Relaxed structures from a DFT study of Li on Hf's site in HfZrO4 (P21)

They can include metastable forms and reference structures, such as a clean host or a free molecule. Learned potentials proposed many of the starting structures, and made any amorphous part.

A periodic cell (Hf15LiO64Zr16, charge -3), relaxed in r2SCAN with forces of up to 0.15 eV/Å left:
96
Lattice="-0.0046 0 10.5321 10.0993 0 5.2652 -0.0023 10.1551 5.266" pbc="T T T"
O 2.225 0.804 1.944
Zr 1.182 2.509 2.402
Zr 3.835 0.024 2.765
O 2.884 3.251 3.347
O 5.219 1.278 3.847
O 0.223 1.285 3.875
O 0.204 6.357 3.886
O 0.179 3.827 4.075
O 2.875 0.729 4.594
O 7.857 0.75 4.567
O 2.884 5.753 4.586
Hf 3.866 2.541 5.09
Hf 1.171 0.021 5.414
Hf 1.181 5.075 5.447
O 2.183 3.249 5.946
O 7.25 3.269 5.958
O 2.229 8.086 6.009
O 4.838 1.282 6.471
O 4.855 6.337 6.468
O 9.771 1.362 6.576
O 4.867 3.81 6.678
O 2.127 0.688 7.187
O 7.165 0.668 7.201
O 2.11 5.672 7.246
O 7.2 5.771 7.2
Zr 1.169 2.542 7.749
Zr 6.237 2.538 7.727
Zr 1.173 7.645 7.679
Zr 6.222 7.631 7.739
Zr 8.965 0.029 8.003
Zr 3.831 0.025 8.127
Zr 3.859 5.076 8.082
Zr 8.924 5.103 8.084
O 2.9 3.243 8.593
O 7.941 3.248 8.599
O 2.876 8.349 8.627
O 7.906 8.322 8.622
O 0.032 1.393 9.012
O 5.298 1.276 9.13
O 0.174 6.382 9.147
O 5.231 6.355 9.133
O 5.231 3.811 9.35
O 0.209 3.857 9.348
O 0.191 8.918 9.306
O 5.244 8.888 9.327
O 7.928 0.734 9.82
O 2.909 0.783 9.778
O 2.849 5.84 9.842
O 7.903 5.818 9.837
Hf 3.829 2.484 10.354
Hf 8.939 2.54 10.355
Hf 3.865 7.641 10.364
Hf 8.985 7.681 10.365
Hf 6.241 0.013 10.684
Hf 1.157 5.134 10.721
Hf 6.227 5.078 10.704
Hf 6.202 10.153 10.707
O 7.263 3.28 11.222
O 2.224 3.358 11.229
O 7.235 8.349 11.218
O 2.174 8.353 11.232
O 4.893 1.28 11.714
O 9.912 1.281 11.69
O 4.847 6.347 11.719
O 9.89 6.327 11.728
O 9.905 3.803 11.948
O 4.844 8.884 11.92
O 4.902 3.815 11.973
O 9.846 8.829 11.956
O 7.222 0.715 12.44
O 2.146 5.814 12.478
O 7.206 5.788 12.458
Zr 6.245 2.544 13.009
Zr 6.224 7.639 12.983
Zr 1.147 7.69 13.026
Zr 8.94 0.011 13.345
Zr 3.847 5.071 13.323
Zr 8.921 5.098 13.343
O 7.914 3.303 13.885
O 2.91 8.293 13.87
O 7.916 8.312 13.884
O 5.239 6.337 14.38
O 0.163 8.89 14.512
O 5.239 3.806 14.618
O 5.254 8.897 14.589
O 7.9 5.828 15.117
Hf 8.962 2.514 15.635
Hf 3.875 7.596 15.62
Hf 8.924 7.656 15.608
Hf 6.229 5.067 15.967
Li 1.299 10.063 15.955
O 7.237 8.35 16.502
O 9.881 6.4 17.026
O 9.929 3.871 17.187
O 4.857 8.893 17.19
O 9.885 8.921 17.151

A periodic cell (Hf15LiO64Zr16, charge -1), relaxed in r2SCAN with forces of up to 0.29 eV/Å left:
96
Lattice="-0.0046 0 10.5321 10.0993 0 5.2652 -0.0023 10.1551 5.266" pbc="T T T"
Zr 1.107 2.615 2.416
O 2.873 3.239 3.334
O 0.221 1.29 3.838
O 5.266 1.253 3.841
O 0.212 6.365 3.888
O 0.189 3.834 4.048
O 2.836 0.749 4.453
O 7.907 0.749 4.572
O 2.886 5.737 4.562
Hf 3.867 2.54 5.06
Hf 1.18 0.03 5.412
Hf 1.186 5.088 5.448
O 2.193 3.234 5.948
O 7.233 3.235 5.975
O 2.24 7.992 6.011
O 4.845 1.225 6.394
O 4.854 6.295 6.453
O 9.815 1.373 6.563
O 4.857 3.757 6.685
O 7.139 0.654 7.22
O 7.205 5.772 7.175
O 2.175 0.707 7.268
O 2.101 5.611 7.263
Zr 6.223 2.499 7.743
Zr 1.168 2.582 7.745
Zr 1.187 7.639 7.669
Zr 6.249 7.595 7.718
Zr 8.969 0.025 7.998
Zr 3.859 5.025 8.073
Zr 8.912 5.133 8.086
Zr 3.962 10.13 8.062
O 7.926 3.27 8.592
O 7.91 8.324 8.607
O 2.886 8.373 8.616
O 2.884 3.17 8.697
O 0.065 1.391 9.013
O 4.973 1.235 9.127
O 5.224 6.331 9.105
O 0.178 6.399 9.154
O 5.26 3.787 9.349
O 0.213 3.873 9.346
O 0.201 8.944 9.318
O 5.257 8.873 9.311
O 7.852 0.795 9.778
O 2.847 5.844 9.825
O 7.904 5.838 9.826
Hf 8.928 2.552 10.341
Hf 3.866 7.6 10.333
Hf 8.996 7.679 10.359
Hf 3.863 2.601 10.488
O 2.556 0.883 10.728
Hf 6.246 5.084 10.685
Hf 1.151 5.171 10.72
Hf 6.268 10.137 10.674
O 7.263 3.283 11.223
O 7.261 8.342 11.216
O 2.226 3.471 11.311
O 2.248 8.43 11.261
O 4.939 1.279 11.727
O 9.933 1.287 11.67
O 4.864 6.333 11.7
O 9.893 6.338 11.737
O 4.891 3.802 11.948
O 9.896 3.816 11.92
O 4.9 8.84 11.89
O 9.877 8.858 11.942
O 2.367 0.892 12.218
O 7.241 0.709 12.431
O 7.216 5.762 12.451
O 2.16 5.892 12.466
Zr 6.28 2.543 12.999
Zr 6.278 7.588 12.995
Zr 1.149 7.708 13.034
Zr 3.915 10.047 13.182
Zr 8.954 0.019 13.32
Zr 3.826 5.071 13.306
Zr 8.941 5.108 13.343
O 7.933 3.298 13.893
O 7.952 8.316 13.869
O 2.898 8.367 13.909
O 5.228 6.318 14.361
O 0.151 8.897 14.506
O 5.282 8.879 14.55
O 5.237 3.789 14.595
O 7.89 5.836 15.104
Hf 8.964 2.533 15.624
Hf 3.888 7.568 15.612
Hf 8.935 7.659 15.606
Li 0.831 10.143 15.872
Hf 6.231 10.146 15.942
Hf 6.232 5.037 15.955
O 7.247 8.367 16.486
O 9.881 6.421 17.033
O 9.918 8.932 17.142
O 9.903 3.901 17.179
O 4.869 8.867 17.171

A periodic cell (Hf15LiO64Zr16, atomic moments summing to 0.9 μB), relaxed in r2SCAN with forces of up to 0.69 eV/Å left:
96
Lattice="-0.0046 0 10.5321 10.0993 0 5.2652 -0.0023 10.1551 5.266" pbc="T T T"
O 2.282 0.787 1.666
Zr 1.07 2.633 2.463
O 2.869 3.236 3.3
O 0.216 1.288 3.847
O 5.278 1.256 3.849
O 0.212 6.358 3.88
O 0.184 3.829 4.05
O 2.832 0.751 4.447
O 7.917 0.746 4.575
O 2.88 5.749 4.554
Hf 3.864 2.539 5.055
Hf 1.176 0.019 5.418
Hf 1.185 5.09 5.45
O 2.2 3.248 5.948
O 7.239 3.242 5.973
O 2.22 8.053 5.99
O 4.844 1.232 6.392
O 4.853 6.301 6.449
O 9.804 1.382 6.585
O 4.861 3.761 6.68
O 7.129 0.657 7.223
O 2.112 5.654 7.243
O 7.204 5.78 7.17
O 2.173 0.711 7.264
Zr 6.236 2.509 7.723
Zr 1.169 2.574 7.745
Zr 6.255 7.595 7.712
Zr 1.185 7.659 7.659
Zr 8.96 0.025 8
Zr 3.863 5.045 8.052
Zr 8.906 5.136 8.078
Zr 3.997 10.117 8.104
O 7.936 3.271 8.588
O 7.907 8.331 8.598
O 2.889 8.377 8.614
O 2.889 3.18 8.696
O 0.088 1.376 9.035
O 4.947 1.245 9.134
O 5.222 6.34 9.101
O 0.188 6.397 9.147
O 5.287 3.807 9.333
O 0.214 3.866 9.343
O 0.201 8.943 9.312
O 5.253 8.881 9.308
O 7.838 0.802 9.781
O 2.854 5.826 9.825
O 7.907 5.844 9.816
Hf 3.859 7.589 10.337
Hf 8.915 2.55 10.352
Hf 3.952 2.648 10.44
Hf 8.988 7.678 10.352
Hf 6.257 5.11 10.691
Hf 1.141 5.17 10.697
Hf 6.277 10.139 10.682
O 2.45 0.906 10.805
O 7.253 3.292 11.225
O 7.259 8.343 11.216
O 2.22 3.37 11.268
O 2.246 8.421 11.259
O 4.888 1.274 11.725
O 9.93 1.286 11.678
O 4.864 6.341 11.707
O 9.896 6.343 11.733
O 4.882 3.814 11.927
O 9.901 3.815 11.925
O 4.901 8.844 11.883
O 9.866 8.866 11.934
O 7.223 0.718 12.437
O 2.159 5.843 12.446
O 7.216 5.77 12.452
Zr 6.283 2.548 13
Zr 6.277 7.598 12.999
Zr 1.147 7.699 13.036
Zr 3.913 10.052 13.162
Zr 8.958 0.021 13.325
Zr 3.841 5.085 13.315
Zr 8.942 5.109 13.336
O 7.933 3.293 13.889
O 7.952 8.322 13.87
O 2.894 8.378 13.904
O 5.232 6.327 14.367
O 0.145 8.888 14.501
O 5.274 8.89 14.549
O 5.227 3.793 14.59
O 7.896 5.836 15.099
Hf 8.969 2.525 15.623
Hf 3.879 7.576 15.613
Hf 8.934 7.657 15.603
Li 0.748 10.062 15.898
Hf 6.234 5.043 15.95
Hf 6.229 10.14 15.951
O 7.245 8.374 16.482
O 9.887 6.417 17.021
O 9.92 8.927 17.145
O 9.919 3.903 17.184
O 4.859 8.869 17.172

A periodic cell (Hf31LiO128Zr32, charge -3), relaxed in r2SCAN:
192
Lattice="10.1016 -10.1551 -0.0009 -10.1016 -10.1551 0.0009 -10.097 0 -10.5312" pbc="T T T"
Hf -13.959 -15.242 -10.364
Hf -8.927 -15.204 -10.36
Li -18.803 -10.371 -10.43
Hf -3.868 -10.162 -10.359
Hf -13.976 -10.14 -10.375
Hf -8.921 -10.137 -10.368
Hf -13.972 -5.074 -10.367
Hf -8.914 -5.066 -10.355
O -7.871 -16.961 -9.831
O -2.862 -11.963 -9.848
O -12.941 -11.942 -9.83
O -7.9 -11.938 -9.839
O -12.938 -6.869 -9.84
O -7.903 -6.9 -9.849
O -2.839 -6.881 -9.833
O -7.871 -2.019 -9.801
O -5.243 -13.955 -9.349
O -10.291 -13.92 -9.332
O -15.307 -8.865 -9.348
O -10.286 -8.87 -9.342
O -5.255 -8.88 -9.341
O -10.301 -3.822 -9.343
O -5.232 -3.812 -9.333
O -0.355 -8.776 -9.183
O -5.207 -16.485 -9.103
O -10.254 -16.439 -9.145
O -0.251 -11.474 -9.104
O -15.328 -11.413 -9.137
O -10.278 -11.399 -9.139
O -5.246 -11.423 -9.13
O -10.279 -6.346 -9.132
O -5.224 -6.35 -9.128
O -7.879 -19.512 -8.577
O -12.983 -14.52 -8.608
O -7.931 -14.479 -8.609
O -2.895 -14.529 -8.604
O -2.946 -9.492 -8.583
O -12.978 -9.436 -8.62
O -7.943 -9.449 -8.61
O -7.971 -4.458 -8.571
Zr -8.917 -17.814 -8.125
Zr -13.972 -12.673 -8.068
Zr -8.914 -12.662 -8.067
Zr -3.853 -12.677 -8.077
Zr -13.971 -7.598 -8.069
Zr -8.908 -7.595 -8.072
Zr -3.844 -7.62 -8.074
Zr -8.922 -2.496 -8.127
Zr -16.372 -10.129 -7.763
Zr -1.131 -10.126 -7.783
Zr -11.266 -15.22 -7.736
Zr -6.239 -15.227 -7.737
Zr -11.285 -10.133 -7.746
Zr -6.222 -10.133 -7.736
Zr -11.273 -5.051 -7.744
Zr -6.232 -5.072 -7.737
O -7.216 -17.032 -7.168
O -12.252 -11.978 -7.197
O -7.209 -11.966 -7.186
O -2.176 -11.999 -7.178
O -12.249 -6.901 -7.201
O -7.19 -6.922 -7.202
O -2.157 -6.89 -7.191
O -7.211 -1.81 -7.177
O -4.873 -13.95 -6.674
O -9.915 -13.942 -6.668
O -14.973 -8.87 -6.68
O -9.921 -8.871 -6.698
O -4.872 -8.87 -6.668
O -9.918 -3.794 -6.673
O -4.866 -3.798 -6.677
O 0.222 -8.873 -6.622
O -9.917 -16.479 -6.457
O -4.846 -16.488 -6.457
O -14.936 -11.421 -6.464
O -9.902 -11.407 -6.487
O -4.855 -11.405 -6.47
O 0.194 -11.399 -6.47
O -9.897 -6.333 -6.472
O -4.85 -6.336 -6.463
O -7.255 -14.473 -5.957
O -2.196 -14.492 -5.968
O -12.307 -9.404 -5.98
O -7.248 -9.4 -5.977
O -2.198 -9.39 -5.977
O -7.241 -4.331 -5.963
O -2.199 -4.32 -5.966
O 2.872 -9.415 -5.931
Hf -1.168 -12.675 -5.459
Hf -6.221 -2.519 -5.451
Hf -6.229 -17.762 -5.447
Hf -11.271 -12.675 -5.439
Hf -6.223 -12.672 -5.43
Hf -11.271 -7.602 -5.446
Hf -6.22 -7.605 -5.431
Hf -1.165 -7.608 -5.445
Hf -8.929 -15.215 -5.087
Hf -3.873 -15.219 -5.097
Hf -13.981 -10.139 -5.099
Hf -8.925 -10.141 -5.111
Hf -3.869 -10.14 -5.101
Hf 1.173 -10.136 -5.105
Hf -8.926 -5.059 -5.104
Hf -3.873 -5.063 -5.101
O -2.843 -17.021 -4.574
O -7.904 -11.94 -4.568
O -2.838 -11.937 -4.564
O 2.205 -11.947 -4.566
O -7.897 -6.855 -4.59
O -2.842 -6.859 -4.571
O 2.203 -6.863 -4.56
O -2.852 -1.794 -4.573
O -5.246 -13.95 -4.073
O -0.194 -13.943 -4.074
O -10.286 -8.871 -4.125
O -5.24 -8.865 -4.067
O -0.197 -8.864 -4.054
O 4.856 -8.871 -4.07
O -5.245 -3.792 -4.076
O -0.201 -3.782 -4.056
O -5.221 -16.492 -3.86
O -0.185 -16.486 -3.867
O -10.301 -11.4 -3.91
O -5.223 -11.414 -3.878
O -0.176 -11.406 -3.867
O 4.87 -11.408 -3.865
O -5.228 -6.327 -3.866
O -0.18 -6.326 -3.854
O -2.889 -19.59 -3.355
O -2.888 -14.506 -3.352
O -7.956 -9.442 -3.368
O -2.879 -9.432 -3.353
O -7.951 -14.528 -3.329
O 2.156 -14.511 -3.349
O 2.149 -9.439 -3.336
O -2.896 -4.366 -3.343
Zr -3.849 -17.76 -2.793
Zr -3.879 -12.664 -2.804
Zr 1.185 -12.672 -2.809
Zr -8.942 -12.631 -2.771
Zr -8.933 -7.611 -2.793
Zr -3.87 -7.592 -2.8
Zr 1.181 -7.591 -2.8
Zr -3.863 -2.518 -2.796
Zr -6.238 -15.218 -2.474
Zr -1.185 -15.215 -2.462
Zr -11.249 -10.142 -2.451
Zr -1.18 -10.131 -2.474
Zr 3.866 -10.133 -2.478
Zr -6.236 -5.061 -2.466
Zr -6.267 -10.126 -2.413
Zr -1.183 -5.044 -2.448
O -2.187 -17.005 -1.914
O -7.179 -12.019 -1.938
O -2.156 -11.97 -1.929
O 2.889 -11.973 -1.93
O -7.215 -6.877 -1.945
O -2.15 -6.903 -1.926
O 2.901 -6.921 -1.935
O -2.189 -1.821 -1.91
O -10.06 -8.763 -1.526
O -4.853 -13.968 -1.418
O 0.174 -13.93 -1.409
O -4.798 -8.877 -1.415
O 0.188 -8.869 -1.405
O 5.224 -8.876 -1.413
O -4.87 -3.795 -1.411
O 0.2 -3.802 -1.389
O -9.922 -11.422 -1.291
O -4.858 -16.498 -1.195
O 0.206 -16.453 -1.199
O -4.838 -11.414 -1.207
O 0.2 -11.401 -1.206
O 5.23 -11.411 -1.205
O -4.865 -6.338 -1.2
O 0.2 -6.334 -1.197
O -7.183 -9.372 -0.765
O -2.2 -14.464 -0.696
O 2.842 -14.459 -0.715
O -2.178 -9.416 -0.697
O 2.851 -9.412 -0.703
O 7.87 -9.406 -0.697
O 2.884 -4.394 -0.691
O -2.198 -4.334 -0.702
Hf -1.126 -17.807 -0.162
Hf -6.227 -12.706 -0.176
Hf -1.174 -12.67 -0.177
Hf 3.877 -12.683 -0.173
Hf -6.278 -7.669 -0.192
Hf -1.17 -7.604 -0.171
Hf 3.883 -7.61 -0.178
Hf -1.107 -2.462 -0.169

A periodic cell (Hf31LiO128Zr32, charge -1), relaxed in r2SCAN:
192
Lattice="10.1016 -10.1551 -0.0009 -10.1016 -10.1551 0.0009 -10.097 0 -10.5312" pbc="T T T"
Hf -13.962 -15.255 -10.369
Li -19.192 -10.424 -10.382
Hf -13.978 -10.161 -10.367
Hf -3.869 -10.169 -10.359
Hf -8.919 -10.137 -10.364
O -17.606 -9.279 -10.356
Hf -13.948 -5.06 -10.362
Hf -8.91 -5.07 -10.352
Hf -8.937 -15.164 -10.348
O -7.902 -6.913 -9.852
O -2.86 -11.97 -9.84
O -12.943 -11.939 -9.834
O -7.901 -11.936 -9.836
O -12.934 -6.865 -9.823
O -2.835 -6.884 -9.831
O -7.88 -2.091 -9.794
O -7.866 -16.85 -9.745
O -5.24 -13.965 -9.347
O -10.305 -13.909 -9.311
O -15.248 -8.857 -9.313
O -10.29 -8.871 -9.347
O -5.248 -8.889 -9.345
O -10.302 -3.826 -9.33
O -5.228 -3.825 -9.33
O -0.276 -8.781 -9.202
O -5.211 -16.494 -9.107
O -10.276 -16.418 -9.129
O -0.224 -11.466 -9.112
O -15.322 -11.428 -9.144
O -10.278 -11.392 -9.133
O -5.242 -11.428 -9.121
O -5.222 -6.358 -9.125
O -10.279 -6.348 -9.135
O -7.716 -19.431 -8.877
O -12.988 -14.526 -8.607
O -2.887 -14.536 -8.599
O -7.937 -14.438 -8.595
O -12.961 -9.454 -8.61
O -7.939 -9.453 -8.601
O -2.918 -9.48 -8.59
O -7.975 -4.5 -8.555
Zr -8.984 -17.706 -8.11
Zr -13.947 -12.702 -8.067
Zr -3.848 -12.685 -8.07
Zr -8.918 -12.645 -8.056
Zr -13.924 -7.6 -8.054
Zr -8.904 -7.592 -8.073
Zr -3.842 -7.621 -8.077
Zr -8.906 -2.525 -8.115
Zr -1.122 -10.132 -7.793
Zr -11.284 -15.191 -7.711
Zr -6.259 -15.224 -7.741
Zr -16.235 -10.169 -7.713
Zr -11.266 -10.13 -7.73
Zr -6.22 -10.139 -7.733
Zr -11.257 -5.056 -7.736
Zr -6.224 -5.087 -7.729
O -7.221 -17.041 -7.173
O -12.234 -11.996 -7.194
O -7.209 -11.964 -7.172
O -2.169 -11.987 -7.177
O -12.221 -6.912 -7.188
O -7.182 -6.941 -7.185
O -2.156 -6.885 -7.178
O -7.193 -1.788 -7.181
O -4.879 -13.968 -6.684
O -14.932 -8.884 -6.657
O -9.901 -8.87 -6.686
O -4.857 -8.883 -6.679
O 0.247 -8.872 -6.663
O -9.91 -3.8 -6.661
O -4.86 -3.802 -6.668
O -9.914 -13.934 -6.648
O -9.907 -16.473 -6.469
O -4.848 -16.503 -6.467
O -14.921 -11.418 -6.475
O -9.885 -11.397 -6.455
O -4.848 -11.423 -6.466
O 0.202 -11.401 -6.478
O -9.881 -6.335 -6.461
O -4.849 -6.343 -6.447
O 2.836 -9.401 -6.08
O -7.256 -14.479 -5.961
O -2.195 -14.491 -5.97
O -12.281 -9.413 -5.962
O -2.168 -9.391 -5.973
O -7.241 -4.33 -5.957
O -7.234 -9.413 -5.932
O -2.202 -4.328 -5.948
Hf -6.227 -17.76 -5.456
Hf -6.221 -12.702 -5.45
Hf -1.154 -12.684 -5.461
Hf -11.264 -12.674 -5.423
Hf -11.248 -7.608 -5.431
Hf -6.215 -7.614 -5.427
Hf -1.172 -7.601 -5.44
Hf -6.216 -2.541 -5.442
Hf -8.927 -15.211 -5.073
Hf -3.866 -15.237 -5.107
Hf -3.827 -10.154 -5.139
Hf -13.951 -10.145 -5.073
Hf -8.913 -10.144 -5.085
Hf 1.174 -10.143 -5.12
Hf -8.921 -5.066 -5.091
Hf -3.872 -5.084 -5.077
O -2.838 -17.035 -4.577
O -2.821 -11.947 -4.562
O 2.215 -11.946 -4.573
O 2.208 -6.86 -4.566
O -2.846 -1.797 -4.564
O -7.855 -11.91 -4.519
O -7.876 -6.864 -4.545
O -2.853 -6.895 -4.541
O -5.231 -13.962 -4.08
O -0.185 -13.945 -4.064
O -10.246 -8.873 -4.103
O -5.218 -8.907 -4.099
O -0.2 -8.873 -4.07
O 4.845 -8.89 -4.085
O -5.255 -3.824 -4.064
O -0.196 -3.782 -4.042
O -5.219 -16.505 -3.87
O -0.182 -16.486 -3.858
O -10.283 -11.406 -3.892
O -5.188 -11.449 -3.896
O -0.165 -11.403 -3.873
O 4.876 -11.427 -3.87
O -0.178 -6.332 -3.864
O -5.226 -6.37 -3.827
O -2.878 -14.531 -3.352
O 2.17 -9.433 -3.386
O -2.882 -19.589 -3.347
O -7.938 -14.509 -3.334
O 2.159 -14.532 -3.327
O -2.918 -9.465 -3.326
O -2.893 -4.374 -3.336
O -7.925 -9.451 -3.219
Zr -3.848 -17.761 -2.795
Zr -3.826 -12.714 -2.796
Zr 1.188 -12.673 -2.806
Zr -8.948 -12.638 -2.752
Zr -8.935 -7.589 -2.761
Zr -3.887 -7.638 -2.764
Zr 1.187 -7.601 -2.805
Zr -3.867 -2.536 -2.788
Zr -6.181 -10.258 -2.593
Zr -6.233 -15.234 -2.482
Zr -1.175 -15.219 -2.45
Zr -1.176 -10.139 -2.484
Zr 3.871 -10.144 -2.481
Zr -11.251 -10.147 -2.443
Zr -6.242 -5.093 -2.446
Zr -1.18 -5.055 -2.449
O -2.181 -17.014 -1.911
O -7.195 -11.96 -1.894
O -2.136 -11.978 -1.93
O 2.888 -11.977 -1.928
O -2.166 -6.904 -1.927
O 2.901 -6.928 -1.943
O -2.196 -1.828 -1.907
O -7.222 -6.948 -1.829
O -10.05 -8.774 -1.51
O -4.857 -13.979 -1.422
O 0.179 -13.923 -1.396
O -5.114 -8.912 -1.39
O 0.167 -8.876 -1.415
O 5.228 -8.889 -1.42
O -4.875 -3.817 -1.409
O 0.203 -3.812 -1.383
O -9.944 -11.437 -1.28
O -4.856 -16.508 -1.2
O 0.205 -16.451 -1.176
O -4.82 -11.426 -1.233
O 0.196 -11.394 -1.204
O 5.23 -11.423 -1.2
O -4.836 -6.358 -1.172
O 0.199 -6.341 -1.201
O -2.207 -14.457 -0.697
O 2.847 -14.47 -0.705
O -2.259 -9.371 -0.735
O 2.843 -9.413 -0.721
O 7.882 -9.414 -0.687
O 2.887 -4.402 -0.702
O -2.19 -4.334 -0.701
Hf -1.132 -17.813 -0.163
Hf -6.227 -12.73 -0.171
Hf -1.167 -12.667 -0.17
Hf 3.875 -12.689 -0.166
Hf -1.169 -7.598 -0.173
Hf 3.882 -7.62 -0.181
Hf -1.123 -2.487 -0.165
Hf -6.233 -7.543 -0.04

A periodic cell (Hf31LiO128Zr32, charge +1), relaxed in r2SCAN:
192
Lattice="10.1016 -10.1551 -0.0009 -10.1016 -10.1551 0.0009 -10.097 0 -10.5312" pbc="T T T"
Hf -13.924 -15.298 -10.381
Hf -8.936 -15.204 -10.358
Hf -3.867 -10.17 -10.359
Hf -8.921 -10.143 -10.365
Hf -13.956 -5.06 -10.366
Hf -8.916 -5.069 -10.372
Hf -13.965 -10.156 -10.345
O -7.917 -17.06 -9.765
O -2.852 -11.966 -9.829
O -12.908 -11.929 -9.84
O -7.893 -11.95 -9.832
O -17.857 -11.787 -9.823
O -12.952 -6.883 -9.821
O -2.832 -6.907 -9.827
O -7.873 -6.84 -9.819
O -17.677 -10.357 -9.567
O -5.181 -3.848 -9.37
O -5.243 -13.967 -9.337
O -10.286 -13.914 -9.319
O -15.403 -8.898 -9.259
O -10.298 -8.871 -9.346
O -5.24 -8.893 -9.337
O -10.272 -3.81 -9.334
O -0.133 -8.797 -9.212
O -5.235 -16.503 -9.128
O -10.31 -16.406 -9.123
O -15.265 -11.475 -9.142
O -0.199 -11.469 -9.101
O -10.262 -11.395 -9.13
O -5.232 -11.429 -9.118
O -5.21 -6.364 -9.115
O -10.268 -6.337 -9.128
O -7.888 -4.25 -8.668
O -12.97 -14.538 -8.621
O -7.956 -14.525 -8.595
O -2.894 -14.543 -8.604
O -2.884 -9.46 -8.598
O -13.013 -9.447 -8.603
O -7.932 -9.435 -8.616
Zr -13.904 -12.734 -8.08
Zr -8.913 -12.664 -8.06
Zr -3.85 -12.683 -8.061
Zr -8.911 -7.602 -8.063
Zr -3.842 -7.622 -8.061
Zr -9.054 -17.614 -8.022
Zr -13.949 -7.593 -8.049
Zr -8.982 -2.523 -8.03
Zr -1.128 -10.133 -7.786
Zr -6.228 -5.071 -7.758
Zr -11.289 -15.165 -7.695
Zr -6.245 -15.218 -7.732
Zr -16.151 -10.231 -7.66
Zr -11.272 -10.132 -7.736
Zr -6.223 -10.146 -7.736
Zr -11.285 -5.07 -7.738
O -7.223 -17.079 -7.204
O -12.227 -11.995 -7.198
O -7.205 -11.98 -7.179
O -2.16 -11.987 -7.176
O -12.251 -6.91 -7.186
O -7.215 -6.881 -7.179
O -2.146 -6.879 -7.175
O -7.22 -1.777 -7.214
O -4.872 -13.966 -6.675
O -9.914 -8.87 -6.691
O -4.866 -8.882 -6.671
O 0.232 -8.861 -6.658
O -9.926 -3.794 -6.676
O -4.882 -3.801 -6.696
O -9.912 -13.928 -6.636
O -14.908 -8.887 -6.62
O -9.918 -16.457 -6.459
O -4.87 -16.503 -6.472
O -14.929 -11.421 -6.48
O -9.885 -11.393 -6.472
O -4.854 -11.419 -6.456
O 0.197 -11.407 -6.465
O -9.902 -6.332 -6.457
O -4.858 -6.338 -6.45
O 2.816 -9.406 -6.163
O -7.252 -14.488 -5.963
O -2.199 -14.492 -5.97
O -12.273 -9.427 -5.962
O -2.182 -9.394 -5.966
O -7.273 -4.318 -5.989
O -2.219 -4.308 -5.956
O -7.248 -9.396 -5.949
Hf -6.233 -17.767 -5.456
Hf -11.256 -12.661 -5.417
Hf -6.221 -12.697 -5.439
Hf -1.177 -12.687 -5.443
Hf -11.258 -7.614 -5.427
Hf -6.22 -7.61 -5.426
Hf -1.197 -7.61 -5.42
Hf -6.236 -2.562 -5.439
Hf -8.924 -15.199 -5.059
Hf -3.873 -15.238 -5.103
Hf -8.913 -10.153 -5.094
Hf -3.859 -10.139 -5.12
Hf 1.173 -10.137 -5.108
Hf -8.923 -5.085 -5.08
Hf -3.88 -5.085 -5.082
Hf -13.94 -10.137 -5.049
O -2.849 -17.039 -4.574
O -2.836 -11.94 -4.567
O 2.212 -11.941 -4.583
O 2.2 -6.867 -4.577
O -2.846 -1.79 -4.565
O -7.87 -11.925 -4.531
O -7.881 -6.864 -4.537
O -2.864 -6.89 -4.544
O -5.233 -13.958 -4.077
O -0.182 -13.951 -4.07
O -10.247 -8.877 -4.103
O -5.241 -8.895 -4.072
O -0.201 -8.876 -4.066
O 4.83 -8.889 -4.075
O -5.265 -3.826 -4.08
O -0.2 -3.78 -4.035
O -5.233 -16.499 -3.869
O -0.188 -16.497 -3.852
O -10.282 -11.41 -3.897
O -5.207 -11.425 -3.867
O -0.167 -11.403 -3.877
O 4.873 -11.43 -3.875
O -0.182 -6.331 -3.862
O -5.228 -6.365 -3.829
O -2.875 -14.526 -3.359
O 2.183 -9.425 -3.409
O -2.885 -19.58 -3.339
O -7.947 -14.523 -3.336
O 2.165 -14.534 -3.331
O -2.911 -9.457 -3.328
O -2.9 -4.375 -3.34
O -7.931 -9.475 -3.229
Zr -3.861 -17.754 -2.793
Zr -3.812 -12.7 -2.825
Zr 1.186 -12.678 -2.809
Zr -8.941 -7.611 -2.769
Zr -3.886 -7.638 -2.768
Zr 1.18 -7.599 -2.806
Zr -3.872 -2.538 -2.793
Zr -8.936 -12.642 -2.75
Zr -6.244 -15.231 -2.488
Zr -11.258 -10.164 -2.458
Zr -6.213 -10.244 -2.519
Zr -1.177 -10.141 -2.48
Zr 3.875 -10.149 -2.477
Zr -6.241 -5.098 -2.454
Zr -1.189 -5.057 -2.453
Zr -1.176 -15.224 -2.449
O -2.188 -17.016 -1.892
O -7.146 -12.032 -1.916
O -2.12 -11.992 -1.943
O 2.889 -11.993 -1.928
O -2.172 -6.904 -1.921
O 2.878 -6.894 -1.922
O -2.204 -1.828 -1.909
O -7.213 -6.993 -1.841
O -10.04 -8.803 -1.493
O -4.836 -13.984 -1.432
O 0.203 -13.947 -1.394
O -5.018 -8.912 -1.359
O 0.17 -8.877 -1.415
O 5.232 -8.888 -1.413
O -4.88 -3.821 -1.413
O 0.199 -3.817 -1.385
O -9.945 -11.447 -1.28
O -4.876 -16.506 -1.198
O 0.204 -16.478 -1.178
O -4.786 -11.442 -1.218
O 0.208 -11.402 -1.21
O 5.227 -11.425 -1.196
O -4.85 -6.358 -1.172
O 0.192 -6.344 -1.2
O -2.188 -14.464 -0.697
O 2.859 -14.524 -0.685
O -2.241 -9.39 -0.718
O 2.834 -9.399 -0.729
O 7.906 -9.43 -0.672
O -2.192 -4.335 -0.697
O 2.86 -4.297 -0.705
O -7.385 -9.616 -0.297
Hf -1.129 -17.82 -0.155
Hf -6.077 -12.76 -0.228
Hf -1.146 -12.673 -0.177
Hf 3.878 -12.699 -0.166
Hf -1.176 -7.605 -0.178
Hf 3.881 -7.624 -0.169
Hf -1.133 -2.489 -0.17
Hf -6.208 -7.558 -0.082
Li -9.382 -10.072 -0.046
